Computed values

## AlPd$_{4}$Mg$_{3}$Y$_{16}$ [R3m, #160]
r2SCAN results
4d-projected electron count per Y site in the occupied bands: 2.1
band center ε_4d − E$_{F}$ of occupied Y states: -1.28 eV
4d-projected electron count per Pd site in the occupied bands: 9.2
band center ε_4d − E$_{F}$ of occupied Pd states: -3.75 eV
3p-projected electron count per Al site in the occupied bands: 2.9
band center ε_3p − E$_{F}$ of occupied Al states: -1.74 eV

## Ni$_{4}$CeSi [Cmmm, #65]
r2SCAN results
3p-projected electron count per Si site in the occupied bands: 3.1
band center ε_3p − E$_{F}$ of occupied Si states: -4.22 eV

## Sc5Ru4Pb [P4/mmm]
r2SCAN results
6p-projected electron count per Pb site in the occupied bands: 2.9
band center ε_6p − E$_{F}$ of occupied Pb states: -2.90 eV

## CrMnPt14 [P4/mmm]
r2SCAN results
3d-projected electron count per Cr site in the occupied bands: 4.8
band center ε_3d − E$_{F}$ of occupied Cr states: -2.26 eV
3d-projected electron count per Mn site in the occupied bands: 5.5
band center ε_3d − E$_{F}$ of occupied Mn states: -2.94 eV
5d-projected electron count per Pt site in the occupied bands: 8.9
band center ε_5d − E$_{F}$ of occupied Pt states: -3.47 eV

## Ga$_{6}$Pt$_{3}$Ca [P2$_{1}$/m, #11]
r2SCAN results
5d-projected electron count per Pt site in the occupied bands: 9.0
band center ε_5d − E$_{F}$ of occupied Pt states: -3.91 eV
4s-projected electron count per Ga site in the occupied bands: 1.1
band center ε_4s − E$_{F}$ of occupied Ga states: -6.82 eV
4p-projected electron count per Ga site in the occupied bands: 2.2
band center ε_4p − E$_{F}$ of occupied Ga states: -3.85 eV

## TlKCs$_{2}$O$_{3}$ [C2/m, #12]
r2SCAN+rVV10 results
5p-projected electron count per Cs site in the occupied bands: 5.9
occupied Cs 5p band center relative to the valence band maximum: -7.78 eV
3p-projected electron count per K site in the occupied bands: 6.0
occupied K 3p band center relative to the valence band maximum: -12.31 eV
6s-projected electron count per Tl site in the occupied bands: 1.0
occupied Tl 6s band center relative to the valence band maximum: -4.54 eV

## Ba7Mn(BO3)6 [R-3]
r2SCAN+U results
2p-projected electron count per O site in the occupied bands: 5.1
occupied O 2p band center relative to the valence band maximum: -2.34 eV

## Ga$_{4}$NdNaS$_{8}$ [Fddd, #70]
r2SCAN results
5d-projected electron count per Nd site in the occupied bands: 1.6
4s-projected electron count per Ga site in the occupied bands: 0.9
occupied Ga 4s band center relative to the valence band maximum: -7.09 eV
4p-projected electron count per Ga site in the occupied bands: 1.7
3p-projected electron count per S site in the occupied bands: 4.7
occupied S 3p band center relative to the valence band maximum: -1.97 eV

## Al$_{2}$Ga$_{2}$AgCa [P-3m1, #164]
r2SCAN results
3p-projected electron count per Al site in the occupied bands: 2.3
band center ε_3p − E$_{F}$ of occupied Al states: -3.67 eV

## Ba$_{3}$LiSbO$_{6}$ [R-3c, #167]
r2SCAN results
5p-projected electron count per Ba site in the occupied bands: 5.9
occupied Ba 5p band center relative to the valence band maximum: -10.58 eV
5s-projected electron count per Sb site in the occupied bands: 0.7
occupied Sb 5s band center relative to the valence band maximum: -6.75 eV
5p-projected electron count per Sb site in the occupied bands: 1.1
occupied Sb 5p band center relative to the valence band maximum: -3.53 eV

## GaAu$_{4}$La$_{2}$Ge$_{3}$ [P-4m2, #115]
r2SCAN results
4p-projected electron count per Ge site in the occupied bands: 3.0
band center ε_4p − E$_{F}$ of occupied Ge states: -3.49 eV

## Y3PdPt2InSn2 [Amm2]
r2SCAN results
5s-projected electron count per In site in the occupied bands: 1.1
band center ε_5s − E$_{F}$ of occupied In states: -6.04 eV
5p-projected electron count per In site in the occupied bands: 2.3
band center ε_5p − E$_{F}$ of occupied In states: -2.61 eV
5s-projected electron count per Sn site in the occupied bands: 1.3
band center ε_5s − E$_{F}$ of occupied Sn states: -7.93 eV

## Bi$_{2}$Y$_{2}$Sr$_{2}$P [I4/mmm, #139]
r2SCAN+rVV10 results
4d-projected electron count per Y site in the occupied bands: 2.1
6s-projected electron count per Bi site in the occupied bands: 1.8
band center ε_6s − E$_{F}$ of occupied Bi states: -11.29 eV
6p-projected electron count per Bi site in the occupied bands: 4.4
band center ε_6p − E$_{F}$ of occupied Bi states: -2.78 eV
3p-projected electron count per P site in the occupied bands: 4.1

## Y3Pt8In [R3m]
r2SCAN results
5p-projected electron count per In site in the occupied bands: 2.0
band center ε_5p − E$_{F}$ of occupied In states: -3.94 eV

## PtTi$_{2}$HfN [P4/mmm, #123]
r2SCAN results
5d-projected electron count per Hf site in the occupied bands: 2.9
band center ε_5d − E$_{F}$ of occupied Hf states: -3.00 eV
3d-projected electron count per Ti site in the occupied bands: 2.7
band center ε_3d − E$_{F}$ of occupied Ti states: -2.23 eV
5d-projected electron count per Pt site in the occupied bands: 8.9
band center ε_5d − E$_{F}$ of occupied Pt states: -3.72 eV

## CuNi$_{12}$Sb$_{3}$ [P4/mmm, #123]
r2SCAN results
5p-projected electron count per Sb site in the occupied bands: 3.5
band center ε_5p − E$_{F}$ of occupied Sb states: -5.46 eV